With HSE03, we obtain for ordered Mg0.25Cd0.75S0.75Se0.25 (P3m1, #156) (2 GPa) a volume per atom of 24.9 A^3/atom.

With r²SCAN+rVV10, we obtain for W2STeSe2 (Cm) a crystal density of 8.934 g/cm^3, an average nearest-neighbour interatomic distance of 2.523 Å, a unit-cell parameter a of 27.21 Å, a unit cell dimension b of 3.324 Å, a cell length c of 5.743 Å and a β (conventional cell) of 101.2 degrees.

With rVV10, we obtain for In2BaCl2Br2 (C2/m, #12) a formation energy of -1.63 eV atom⁻¹.

With PET-OMat-S (machine-learned potential), we obtain for ordered Cd0.25Zn0.25Hg0.5S0.25Te0.75 (Amm2, #38) a Hill shear modulus of 14.85 GPa, a Young's modulus (Voigt–Reuss–Hill average) of 39.48 GPa, a maximum phonon frequency at Γ (simulation cell) of 210.7 1/cm, a ΔE_mix vs. Amm2 CdHg3STe3 and Amm2 CdZn3STe3 of 3.184 meV per atom, a Poisson's ratio (Hill) of 0.329 and a polycrystalline longitudinal sound velocity of 3.017 km s⁻¹.

Calculations on Ga (Cmcm) with DFT-LDA yield a frequency of the lowest Γ-point optical mode (negative values denote imaginary frequencies) of 43.50 1/cm.

Calculations on HfTiMoAg (P4mm, #99) with hybrid DFT (HSE06) yield a formation energy of -0.06 eV atom⁻¹.

With BLYP, we obtain for PtPbAsO6 (P312) a C33 of 72.28 GPa, a C44 of 40.14 GPa, a Poisson's ratio (Hill) of 0.270, a polycrystalline longitudinal sound velocity of 4.329 km s⁻¹, an aggregate shear-wave velocity VS of 2.431 km s⁻¹ and an elastic Debye temperature θD of 332.3 K.

Calculations on NiCuZnAl (F-43m, #216) with DFT (PBEsol) yield a volume per atom of 12.0 A^3/atom.